r²SCAN+rVV10 gives Sr6Sn2NS (Fm-3m) an electric field gradient V_zz at S of 0.00 ×10²¹ V/m². r2SCAN meta-GGA gives LaMgPdSn2 (I-4m2) an electric field gradient V_zz at Sn of 11.7 ×10²¹ V/m² and a η_Q(Sn) of 0.62. r2SCAN meta-GGA gives KBaAmO4 (I4mm) an electric field gradient V_zz at K of -0.99 ×10²¹ V/m², a η_Q(K) of 0.00, a K quadrupolar coupling constant C_Q (absolute value) of 1.44 MHz, a highest K NQR frequency of 0.720 MHz, an electric field gradient V_zz at Ba of -9.12 ×10²¹ V/m² and a η_Q(Ba) of 0.00. r²SCAN+rVV10 predicts that C20H28MgNa2O26 (C2/m) has an electric field gradient V_zz at Na of 1.05 ×10²¹ V/m², a η_Q(Na) of 0.18, a Na quadrupolar coupling constant C_Q (absolute value) of 2.64 MHz, a highest Na NQR frequency of 1.32 MHz, an electric field gradient V_zz at Mg of -0.33 ×10²¹ V/m² and a η_Q(Mg) of 0.17.